Calculated properties

At the HSE06 with spin–orbit coupling level, AlAs0.5Sb0.5/AlAs on AlAs0.75Sb0.25(001) shows an electron barrier from the first layer into the second of -0.189 eV, a hole barrier from the first layer into the second of 0.565 eV, a theoretical first layer's gap of 1.42 eV and a theoretical second layer's gap of 1.79 eV.
According to r2SCAN+rVV10, Fm-3m Al(111) on P63/mmc Ta2AlC(0001) has a work of separation of 4.00 J/m², a shortest distance across of 2.63 Å and a contact potential of -1.03 eV.